Formula; Symmetry; Method; ε(0)
NaScC2N4; P2/m, no. 10; r2SCAN+rVV10; 12.0
Ti2O3(C2O4); P-1; r2SCAN+rVV10; 22.9
Hf5O7F6; Pmma; HSE; 15.3
GaTeCl; Cmc21, no. 36; r2SCAN+rVV10; 8.8